DFT results

Calculations on InGaAs2 (P3m1) (-0.75% biaxial strain in the (11-20) plane) with PBEsol yield a strain energy of 1.166 meV/atom and a mean in-plane stress σ∥ (positive = tensile) of -0.903 GPa.
With PBE, we obtain for silica (SiO2) (C2, #5) (-1.5% isotropic strain within the (001) plane) a strain energy of 3.125 meV/atom and a mean in-plane stress σ∥ (positive = tensile) of -1.721 GPa.
Calculations on a sheet of ZrNCl (+0.75% uniaxial strain in its plane, at right angles to a shortest lattice vector) with LDA yield a strain energy of 0.438 meV/atom and a σ2D (uniaxial, tensile positive) of 1.013 N/m.
Calculations on titanium orthosilicate (TiSiO4) (P2, #3) ((010)-plane biaxial strain: +3%, cell clamped out of plane) with rigid-ion Morse (force field) yield a strain energy of 6.261 meV/atom and a mean in-plane stress σ∥ (positive = tensile) of 2.399 GPa.
Calculations on Br2Cl3Cs5 (Cmmm, #65) (+2% strain applied along the [010] axis) with MACE-MPA-0 (machine-learned potential) yield a strain energy of 0.601 meV/atom and a tension-positive uniaxial stress of 0.242 GPa.
With PBEsol, we obtain for AsNb4P3 (Pmm2, #25) (+0.75% strain applied along the [010] axis) a strain energy of 0.616 meV/atom and a tension-positive uniaxial stress of 1.774 GPa.
Calculations on GeSb4SnTe8 (P2/m, #10) (+1.5% strain applied along the [100] axis) with rev-vdW-DF2 yield a strain energy of 1.164 meV/atom and a tension-positive uniaxial stress of 0.784 GPa.
Calculations on Zn3S2Se (P3m1) (+1.2% biaxial strain in the (11-20) plane) with Stillinger-Weber (force field) yield a strain energy of 2.320 meV/atom and a mean in-plane stress σ∥ (positive = tensile) of 1.450 GPa.
Calculations on Fe5Ni3Pt2 (P4/mmm, #123) (-0.5% isotropic strain within the (001) plane) with PET-OMat-S (machine-learned potential) yield a strain energy of 0.522 meV/atom and a mean in-plane stress σ∥ (positive = tensile) of -1.383 GPa.
With PET-OMAD-S (machine-learned potential), we obtain for HfO3Pd (R-3, #148) (+1% strain applied along the [0001] axis) a strain energy of 0.376 meV/atom and a tension-positive uniaxial stress of 0.956 GPa.
With SevenNet-l3i5 (machine-learned potential), we obtain for C2WZr (P-6m2, #187) (-1.2% isotropic strain within the (0001) plane) a strain energy of 5.760 meV/atom and a mean in-plane stress σ∥ (positive = tensile) of -6.509 GPa.
Calculations on O4RuTi (Cmmm, #65) (shear strain of +1.2% between the [001] and [010] directions) with CHGNet 0.3.0 (machine-learned potential) yield a strain energy of -0.076 meV/atom and a shearing stress of 0.222 GPa.
Calculations on FeNiB2 (Pmc21) (+0.8% uniaxial strain along [010]) with PBEsol yield a strain energy of 0.592 meV/atom and a tension-positive uniaxial stress of 3.077 GPa.
Calculations on AlCu2InO4 (P-3m1, #164) (+3.6% strain applied along the [1-100] axis) with PBE yield a strain energy of 6.176 meV/atom and a tension-positive uniaxial stress of 4.362 GPa.
With PET-OMat-S (machine-learned potential), we obtain for InGa3Al2P2As4 (P1) (-1% uniaxial strain along [100]) a strain energy of 0.805 meV/atom and a tension-positive uniaxial stress of -1.040 GPa.
Calculations on a 2D form of CaI8Pb3 (isotropic in-plane strain of +1.5%) with PBE yield a strain energy of 1.647 meV/atom and an average in-plane stress σ2D (+ tensile, − compressive) of 0.274 N/m.
With PBE+D3(BJ), we obtain for Cu2S2Se2W (Fmm2, #42) (+1.6% strain applied along the [010] axis) a strain energy of 1.038 meV/atom and a tension-positive uniaxial stress of 1.016 GPa.
With RPBE, we obtain for rubidium cadmium fluoride (RbCdF3) (Pm-3m, #221) (-2.25% isotropic strain within the (110) plane) a strain energy of 5.435 meV/atom and a mean in-plane stress σ∥ (positive = tensile) of -1.866 GPa.
With SevenNet-l3i5 (machine-learned potential), we obtain for AlCu2GaO4 (P-3m1, #164) (-0.8% isotropic strain within the (10-10) plane) a strain energy of 1.791 meV/atom and a mean in-plane stress σ∥ (positive = tensile) of -3.372 GPa.
With Stillinger-Weber (force field), we obtain for ZnSe (R3m) (+1.5% biaxial strain in the (0001) plane, other dimensions held) a strain energy of 4.755 meV/atom and a mean in-plane stress σ∥ (positive = tensile) of 2.224 GPa.
Calculations on β-iron tetraphosphide (-3% isotropic strain within the (001) plane) with PET-OMat-S (machine-learned potential) yield a strain energy of 30.60 meV/atom and a mean in-plane stress σ∥ (positive = tensile) of -12.11 GPa.
Calculations on Nb3Ir (Pm-3n) (+1.2% biaxial strain in the (001) plane) with PBEsol yield a strain energy of 6.721 meV/atom and a mean in-plane stress σ∥ (positive = tensile) of 5.782 GPa.
Calculations on GeHf2O8Ti (Cm, #8) (+1% isotropic strain within the (001) plane) with SevenNet-0 (machine-learned potential) yield a strain energy of 2.232 meV/atom and a mean in-plane stress σ∥ (positive = tensile) of 2.650 GPa.
With PBEsol, we obtain for Ge2STe (Cm, #8) (-3% strain applied along the [010] axis) a strain energy of 5.526 meV/atom and a tension-positive uniaxial stress of -2.526 GPa.
With PBEsol, we obtain for SiGe (Ama2) (+0.8% uniaxial strain along [100]) a strain energy of 0.613 meV/atom and a tension-positive uniaxial stress of 1.122 GPa.
With LDA, we obtain for InN2Sc (P4/mmm, #123) (-1% strain applied along the [001] axis) a strain energy of 1.078 meV/atom and a tension-positive uniaxial stress of -2.784 GPa.
Calculations on β-Ga2O3 (C2/m) (+1.5% biaxial strain in the (010) plane) with PBEsol yield a strain energy of 4.784 meV/atom and a mean in-plane stress σ∥ (positive = tensile) of 5.038 GPa.
With PET-OMAD-S (machine-learned potential), we obtain for LiFe2ZnAs2 (Pmma) (+2% biaxial strain in the (001) plane) a strain energy of 5.945 meV/atom and a mean in-plane stress σ∥ (positive = tensile) of 3.374 GPa.
Calculations on WMoO6 (Pmm2) (+2% biaxial strain in the (010) plane, other dimensions held) with PBEsol (remark: doubtful) yield a strain energy of 12.21 meV/atom.
With SevenNet-0 (machine-learned potential), we obtain for Mn3Ir2Al3 (P-6m2) (+2% uniaxial strain along [0001], other dimensions held) a strain energy of 4.323 meV/atom and a tension-positive uniaxial stress of 4.394 GPa.
With SevenNet-l3i5 (machine-learned potential), we obtain for hexagonal potassium antimonide (+1% isotropic strain within the (0001) plane) a strain energy of 0.879 meV/atom and a mean in-plane stress σ∥ (positive = tensile) of 0.316 GPa.
Calculations on Ge2PdPt5Si (Amm2, #38) (+1.6% isotropic strain within the (001) plane) with MACE-MPA-0 (machine-learned potential) yield a strain energy of 3.104 meV/atom and a mean in-plane stress σ∥ (positive = tensile) of 2.000 GPa.